F at the Σ17 (530)[001] symmetric tilt grain boundary in bcc Mo, most stable site, one solute atom per 0.87 nm² by DFT (r2SCAN) → minimum F-Mo distance from the solute 2.10 Å, Bader charge of the F solute -0.82 e, F solute Voronoi volume 12.6 Å³